Simulation summary

tetragonal barium indium oxide (BaIn$_{2}$O$_{2}$) [I4$_{1}$/amd] by MACE-MPA-0 (machine-learned potential) (remark: without LO-TO splitting) -> highest phonon wavenumber at q = 0 (without LO–TO splitting) 435 1/cm
monoclinic ordered GeS₀.₂Se₀.₂Te₀.₆ [Cm, monoclinic], (001) biaxial strain, ε = +2% by PET-OMAD-S (machine-learned potential) (remark: without LO-TO splitting) -> highest phonon wavenumber at q = 0 (without LO–TO splitting) 236 1/cm
orthorhombic Ti$_{2}$TaGe$_{2}$Si$_{4}$ [C222] by MACE-MPA-0 (machine-learned potential) (remark: without LO-TO splitting) -> highest phonon wavenumber at q = 0 (without LO–TO splitting) 362 1/cm
cubic intermetallic LaYInZn [F$\bar{4}$3m] by rev-vdW-DF2 (remark: without LO-TO splitting) -> highest phonon wavenumber at q = 0 (without LO–TO splitting) 133 1/cm
trigonal zinc hafnium nitride (ZnHfN$_{2}$) [P3m1] by DFT-PBEsol (remark: without LO-TO splitting) -> highest phonon wavenumber at q = 0 (without LO–TO splitting) 702 1/cm
KNa4CuO2Se [P4/mmm], -3% uniaxial strain along [001] by DFT-r2SCAN (remark: without LO-TO splitting) -> highest phonon wavenumber at q = 0 (without LO–TO splitting) 707 1/cm
cubic chromium germanide (CrGe) [P2$_{1}$3], +1.5% biaxial strain in the (001) plane by DFT-PBEsol (remark: without LO-TO splitting) -> highest phonon wavenumber at q = 0 (without LO–TO splitting) 327 1/cm
rhombohedral Sr$_{2}$AuO$_{2}$Cl [R$\bar{3}$m] by DFT-PBEsol (remark: without LO-TO splitting) -> highest phonon wavenumber at q = 0 (without LO–TO splitting) 598 1/cm